Simulation summary

* gaseous MoO(OEt), name: ethoxooxomolybdenum: r2SCAN-D4//ωB97X-D3(BJ) (remark: the doublet is spin-contaminated, so the true gap may differ much) electronic energy of the doublet relative to the quartet 0.51 eV
* gaseous MoCl3(NH2)⁻, quartet, anion of: amidotrichloromolybdenum: PBE0-D3(BJ)//ωB97X-D3(BJ) (remark: the doublet is spin-contaminated, so the true gap may differ much) electronic energy of the doublet relative to the quartet 0.59 eV
* gaseous CoCp(NH3)⁺, quartet, cation of: ammine(cyclopentadienyl)cobalt: ωB97M-V//ωB97X-D3(BJ) (remark: the doublet is spin-contaminated, so the true gap may differ much) electronic energy of the doublet relative to the quartet 0.52 eV
* gaseous PdO(OH), name: hydroxooxopalladium: B2GP-PLYP-D3(BJ)//ωB97X-D3(BJ) (remark: the doublet is spin-contaminated, so the true gap may differ much) electronic energy of the doublet relative to the quartet 0.22 eV
* gaseous CoF(CO)3⁺, quartet, cation of: tricarbonylfluorocobalt: B2GP-PLYP-D3(BJ)//ωB97X-D3(BJ) (remark: a ground state's spin is unsure) electronic energy of the doublet relative to the quartet 0.29 eV
* gaseous Nb(NMe2)2, name: bis(dimethylamido)niobium: r2SCAN-D4//ωB97X-D3(BJ) (remark: the doublet is spin-contaminated, so the true gap may differ much) electronic energy of the doublet relative to the quartet 0.30 eV
* gaseous Ti(NMe2), name: (dimethylamido)titanium: r2SCAN-D4//ωB97X-D3(BJ) (remark: the doublet is spin-contaminated, so the true gap may differ much; a ground state's spin is unsure) electronic energy of the doublet relative to the quartet 0.42 eV
* gaseous MoCl3(OiPr)⁻, quartet, anion of: trichloro(isopropoxo)molybdenum: ωB97M-V//ωB97X-D3(BJ) (remark: the doublet is spin-contaminated, so the true gap may differ much) electronic energy of the doublet relative to the quartet 0.50 eV
* gaseous Rh(iPr-amd)⁻, quartet, anion of: (N,N'-diisopropylacetamidinato)rhodium: ωB97M-V//ωB97X-D3(BJ) (remark: the doublet is spin-contaminated, so the true gap may differ much; a ground state's spin is unsure) electronic energy of the doublet relative to the quartet -0.05 eV
* gaseous PdS⁺, quartet, cation of: palladium monosulfide: PBE0-D3(BJ)//ωB97X-D3(BJ) (remark: the doublet is spin-contaminated, so the true gap may differ much) electronic energy of the doublet relative to the quartet 0.25 eV
* gaseous ReO(OH)⁺, quartet, cation of: hydroxooxorhenium: ωB97M-V//ωB97X-D3(BJ) (remark: the doublet is spin-contaminated, so the true gap may differ much) electronic energy of the doublet relative to the quartet 0.46 eV
* gaseous Co(tBu-dad), name: (1,4-di-tert-butyl-1,4-diazabutadiene)cobalt: r2SCAN-D4//ωB97X-D3(BJ) (remark: the doublet is spin-contaminated, so the true gap may differ much; a ground state's spin is unsure) electronic energy of the doublet relative to the quartet 0.04 eV
* gaseous CoCp(PH3)⁺, quartet, cation of: (cyclopentadienyl)(phosphine)cobalt: ωB97M-V//ωB97X-D3(BJ) (remark: the doublet is spin-contaminated, so the true gap may differ much) electronic energy of the doublet relative to the quartet 0.42 eV
* gaseous MoH4⁺, quartet, rearranged, cation of: molybdenum tetrahydride: ωB97M-V//ωB97X-D3(BJ) (remark: the doublet is spin-contaminated, so the true gap may differ much) electronic energy of the doublet relative to the quartet 0.17 eV
* gaseous W(NtBu)(NMe2), name: (tert-butylimido)(dimethylamido)tungsten: B2GP-PLYP-D3(BJ)//ωB97X-D3(BJ) (remark: the doublet is spin-contaminated, so the true gap may differ much; a ground state's spin is unsure) electronic energy of the doublet relative to the quartet 0.10 eV
* gaseous CoOCl⁺, quartet, cation of: chlorooxocobalt: PBE0-D3(BJ)//ωB97X-D3(BJ) (remark: the doublet is spin-contaminated, so the true gap may differ much; a ground state's spin is unsure) electronic energy of the doublet relative to the quartet 0.33 eV
* gaseous CoI(CO)⁺, quartet, cation of: carbonyliodocobalt: PBE0-D3(BJ)//ωB97X-D3(BJ) (remark: the doublet is spin-contaminated, so the true gap may differ much; a ground state's spin is unsure) electronic energy of the doublet relative to the quartet 0.42 eV
* gaseous WOF, name: fluorooxotungsten: B2GP-PLYP-D3(BJ)//ωB97X-D3(BJ) (remark: the doublet is spin-contaminated, so the true gap may differ much) electronic energy of the doublet relative to the quartet 0.44 eV
* gaseous MoCl3(OMe)⁻, quartet, anion of: trichloro(methoxo)molybdenum: B2GP-PLYP-D3(BJ)//ωB97X-D3(BJ) (remark: the doublet is spin-contaminated, so the true gap may differ much) electronic energy of the doublet relative to the quartet 0.52 eV
* gaseous NiCl2(NMe3)⁺, quartet, in loosely held pieces, cation of: dichloro(trimethylamine)nickel: B2GP-PLYP-D3(BJ)//ωB97X-D3(BJ) (remark: the doublet is spin-contaminated, so the true gap may differ much) electronic energy of the doublet relative to the quartet 0.57 eV
* gaseous Mo(CO)(N2)⁻, quartet, anion of: carbonyl(dinitrogen)molybdenum: ωB97M-V//ωB97X-D3(BJ) (remark: the doublet is spin-contaminated, so the true gap may differ much; a ground state's spin is unsure; spin-contaminated) electronic energy of the doublet relative to the quartet 0.07 eV
* gaseous RuFCl2, name: dichlorofluororuthenium: r2SCAN-D4//ωB97X-D3(BJ) electronic energy of the doublet relative to the quartet 0.59 eV
* gaseous Mo(PF3)⁻, quartet, anion of: (trifluorophosphine)molybdenum: ωB97M-V//ωB97X-D3(BJ) (remark: the doublet is spin-contaminated, so the true gap may differ much; a ground state's spin is unsure; spin-contaminated) electronic energy of the doublet relative to the quartet 0.26 eV
* gaseous ZrCpF⁻, quartet, anion of: (cyclopentadienyl)fluorozirconium: ωB97M-V//ωB97X-D3(BJ) (remark: a ground state's spin is unsure) electronic energy of the doublet relative to the quartet -0.08 eV